Computed values

We ran r2SCAN+D3(BJ)-ATM on Zn₇Mg₅Ge₆O₂₄ (space group P1) (remark: doubtful: it includes the strain energy of another functional's geometry) and found that its energy of mixing from Zn2GeO4 and Mg2GeO4 in the R-3 structure is -1.962 meV/atom. We ran PET-OMat-S (machine-learned potential) on Cd_{Ga} in Ga₂Se₂Te (space group I4₁md) (1 out of 12) and found that its substitution energy is 0.7 eV. We ran PET-OMat-S (machine-learned potential) on the (110) Ru₄NbY₃ surface (space group P4/mmm) (slab thickness = 11.6 Å) and found that its surface energy is 1.5 J/m2. We ran MACE-MPA-0 (machine-learned potential) on a neutral Hf vacancy (site 2 of 3) in Hf3TiVN5 (space group R3m) (40-atom cell, from the pure elements) and found that its formation energy is 2.4 eV.